Computed values

Formula	Symmetry	System	Method	Remark	Result
Al2AgLiTe4	I-4	-	HSEsol	-	theoretical direct band gap 2.764 eV; directionally averaged hole effective mass (harmonic mean) 0.421 m_0; isotropic shear modulus μ (Hill approximation) 16.43 GPa; aggregate Young's modulus Y (VRH) 43.35 GPa; elastic stiffness coefficient c11 54.86 GPa; elastic stiffness coefficient c12 30.59 GPa
YCuSnSe2S	Cc	-	r2SCAN	-	εs 20.8
double perovskite tricalcium tungstate	-	+2.4% (100) biaxial strain, out-of-plane dimension fixed	r2SCAN	-	lowest zone-center optical phonon frequency (negative if imaginary) 67.84 cm-1
SnMgS3	Pnma	-	PET-OMAD-S (machine-learned potential)	-	lowest zone-center optical phonon frequency (negative if imaginary) -93.09 cm-1
Bi2CdCaCs2	P-4m2	-	PBEsol	doubtful: the gap is so narrow that the bands may be inverted	conduction-band effective mass 0.07 m_0
PbSn2Zn3Co6	Immm	-	vdW-DF	-	near-Fermi-level density of states (DOS, window half-width ≈ 0.4 eV) 0.723 states/eV per atom; DOS spin polarization near EF 4.86 %; maximum spin magnetic moment on a single atom 0.312 μ_B
Ru4NbTi3	P4/mmm	-	r²SCAN+SOC	doubtful: it includes the strain energy of another functional's geometry	formation energy -0.70 eV atom⁻¹
ScTiNi4Al2	P4/mmm	-	r²SCAN+rVV10	-	near-Fermi-level density of states (DOS, window half-width ≈ 0.2 eV) 0.622 states/eV per atom